Computed values

formula  symmetry  case  functional  remark  classical barrier for electron capture at charge state 0 (configuration-coordinate diagram) [eV]  activation barrier for capture of an electron at charge 0, Marcus model [eV]
monoclinic HfO2  P21/c  interstitial C, net spin 0 μB at charge 0 and 1 μB at charge -1, in a metastable form at charge 0  HSE06  one charge is never the lowest (negative U); such barriers missed their lab check, and real ones can be far lower  0.05  0.03